Calculated properties

Calculations on InBAsSb (Pmm2, no. 25) with DFT-PBEsol yield a lowest optical phonon at the zone centre (negative if imaginary) of 39.21 cm⁻¹. With PET-OMat-S (machine-learned potential), we obtain for white tin (tin) a lowest optical phonon at the zone centre (negative if imaginary) of 59.62 cm⁻¹. Calculations on AlInBN3 (P3m1, no. 156) with MACE-MPA-0 (machine-learned potential) yield a lowest optical phonon at the zone centre (negative if imaginary) of 21.81 cm⁻¹. With SevenNet-0 (machine-learned potential), we obtain for Al2GaScSb4 (P4/mmm, no. 123) a lowest optical phonon at the zone centre (negative if imaginary) of 13.76 cm⁻¹. With MACE-MPA-0 (machine-learned potential), we obtain for Al4PtCoIr2 (Cmmm, no. 65) a lowest optical phonon at the zone centre (negative if imaginary) of 85.23 cm⁻¹. Calculations on AlGa3P4 (P-4m2, no. 115) with DFT-PBEsol yield a lowest optical phonon at the zone centre (negative if imaginary) of 83.84 cm⁻¹, a mean electronic relative permittivity of 10.07 and a long-wavelength refractive index (mean over directions) of 3.173. Calculations on SrAgAs (P63/mmc) (+2.4% uniaxial strain along [1-100]) with PBE+D3(BJ) (remark: doubtful: differences from other cells or methods may come from unequal k-meshes, smearings or other settings) yield a lowest optical phonon at the zone centre (negative if imaginary) of 39.57 cm⁻¹. With PET-MAD-S 1.6 (machine-learned potential), we obtain for Sc2CdS4 (I-4, no. 82) a lowest optical phonon at the zone centre (negative if imaginary) of 76.34 cm⁻¹. With MACE-MPA-0 (machine-learned potential), we obtain for magnesium orthosilicate (Mg2SiO4) (P-3m1, no. 164) (+2% uniaxial strain along [0001]) a lowest optical phonon at the zone centre (negative if imaginary) of 132.6 cm⁻¹. With DFT-PBEsol, we obtain for A-lanthanum(III) oxide (+2% uniaxial strain along [11-20]) a lowest optical phonon at the zone centre (negative if imaginary) of 103.5 cm⁻¹. With SevenNet-0+D3(BJ) (machine-learned potential), we obtain for GaInY2O6 (P-6m2, no. 187) a lowest optical phonon at the zone centre (negative if imaginary) of 64.83 cm⁻¹. With DFT (LDA), we obtain for NbSrSbS6 (P312, no. 149) a lowest optical phonon at the zone centre (negative if imaginary) of -64.93 cm⁻¹. With DFT (r2SCAN), we obtain for Pb3ZrSn2O9 (Pmm2) a lowest optical phonon at the zone centre (negative if imaginary) of -71.40 cm⁻¹, a mean electronic relative permittivity of 5.442 and a long-wavelength refractive index (mean over directions) of 2.333. With DFT-PBE, we obtain for wurtzite zinc telluride (P6_3mc, no. 186) (+0.8% biaxial strain in the (0001) plane) a lowest optical phonon at the zone centre (negative if imaginary) of 39.33 cm⁻¹. Calculations on Hg2TeS (P-4m2) with BLYP yield a lowest optical phonon at the zone centre (negative if imaginary) of 15.14 cm⁻¹. Calculations on 1T-tin(IV) selenide (+2% biaxial strain in the (0001) plane, other dimensions held) with PBEsol+D3(BJ) yield a lowest optical phonon at the zone centre (negative if imaginary) of 130.7 cm⁻¹. Calculations on MoNb (Cmmm, no. 65) with DFT-PBE yield a lowest optical phonon at the zone centre (negative if imaginary) of 190.2 cm⁻¹. Calculations on FeMn2Sb (F-43m, no. 216) with DFT-PBEsol (remark: doubtful) yield a lowest optical phonon at the zone centre (negative if imaginary) of 206.1 cm⁻¹. With PET-OMat-S (machine-learned potential), we obtain for WIrAl3 (I4mm) a lowest optical phonon at the zone centre (negative if imaginary) of 105.1 cm⁻¹. With SevenNet-l3i5 (machine-learned potential), we obtain for wurtzite zinc(II) oxide a lowest optical phonon at the zone centre (negative if imaginary) of 91.19 cm⁻¹. With PBE+D3(BJ), we obtain for a sheet of GaTe a lowest optical phonon at the zone centre (negative if imaginary) of 42.51 cm⁻¹. With DFT-PBEsol, we obtain for AlGaInP3 (P3m1, no. 156) a lowest optical phonon at the zone centre (negative if imaginary) of 57.21 cm⁻¹. With PET-OMAD-S (machine-learned potential), we obtain for NiIr11 (P-6m2, no. 187) (at 2 GPa) a lowest optical phonon at the zone centre (negative if imaginary) of 28.98 cm⁻¹. With PET-OMAD-S (machine-learned potential), we obtain for SnZrO4 (P-4m2, no. 115) a lowest optical phonon at the zone centre (negative if imaginary) of 23.83 cm⁻¹. With DFT-PBEsol, we obtain for Na4TiP2O9 (Cmme) (+1% uniaxial strain along [001]) a lowest optical phonon at the zone centre (negative if imaginary) of -91.81 cm⁻¹. Calculations on Ge7Si (Pmm2) (+3% biaxial strain in the (100) plane) with PET-MAD-S 1.6 (machine-learned potential) yield a lowest optical phonon at the zone centre (negative if imaginary) of 75.82 cm⁻¹. With EAM (force field), we obtain for Cu3Co5 (P-6m2, no. 187) a lowest optical phonon at the zone centre (negative if imaginary) of 44.84 cm⁻¹. With DFT-PBEsol, we obtain for cubic tricesium hexafluoroaluminate (+0.5% uniaxial strain along [110]) a lowest optical phonon at the zone centre (negative if imaginary) of -48.17 cm⁻¹, a mean electronic relative permittivity of 2.332 and a long-wavelength refractive index (mean over directions) of 1.527. With DFT-PBEsol, we obtain for CdHgSTe (R3m) (at 1.5 GPa) a lowest optical phonon at the zone centre (negative if imaginary) of 20.46 cm⁻¹. With SevenNet-0 (machine-learned potential), we obtain for InAlSn4As2 (P-6m2) a lowest optical phonon at the zone centre (negative if imaginary) of 29.63 cm⁻¹. Calculations on RuMo (P4/mmm, no. 123) (on the lattice of MoCu) with PET-OMAD-S (machine-learned potential) yield a lowest optical phonon at the zone centre (negative if imaginary) of 162.0 cm⁻¹. Calculations on Ru2MoNb (P4/mmm, no. 123) (+0.75% biaxial strain in the (100) plane) with DFT-PBEsol yield a lowest optical phonon at the zone centre (negative if imaginary) of 112.9 cm⁻¹.